Cd2ZnS3 in Imm2, orthorhombic, at 3 gigapascals
functional: DFT (PBE)
theoretical smallest direct gap: 1.350 eV